Calculated properties

* a Si vacancy near the interface of SiO2 on relaxed Si0.25Ge0.75(001), 0.2 Å into the amorphous SiO2 from interface 1, at a site bonded to 2 O + 2 Si: HISS (remark: one site in one model; the defect moves or rebonds away from this site; includes a wider rearrangement of the stack; not converged with the cell's size; the same calculation in HSE06 missed its lab check) transition level above valence band of Si0.25Ge0.75 (0/-2) 0.91 eV